DFT results

the Fe_Ti–V_O defect complex at the 180° (100) domain wall in tetragonal PbTiO3 (with a and b clamped to SrTiO3, charge +1, defect at (0.5, 0.5, 0.5) and (0.5, 0.5, 0) of the non-polar parent's cell, one defect per 65 Å² of wall) was studied in r2SCAN+rVV10, where its distance from Fe to its nearest bonded neighbour at the lowest-energy domain-wall site equals 1.91 Å, its Bader partial charge of the iron atom at its most favorable site at the domain wall equals 1.81 e, its magnetic moment of Fe (at its best place at the wall) equals 4.02 μB, its d_min(Fe) in the preferred domain equals 1.94 Å, its Fe Bader charge in the more stable domain equals 1.80 e and its magnetic moment of Fe (in its preferred domain) equals 4.02 μB.